monoclinic Ag3Mg4In2AlS10 (space group C2, no. 5) by DFT-r2SCAN → magnetic moment 0.00 μB/atom
triclinic GaTaF6 (space group P1, no. 1) by DFT-r2SCAN → shear modulus 6 GPa, Young's modulus 16 GPa
cubic PbZn31Te32 (space group P-43m, no. 215) by r²SCAN+rVV10 → density 5.73 g/cm³, energy above competing phases 22 meV/atom, cohesive energy 2.63 eV/atom
monoclinic K2Zn3O4 (space group C2/c, no. 15) by DFT-r2SCAN → shear modulus 30 GPa, Young's modulus 77 GPa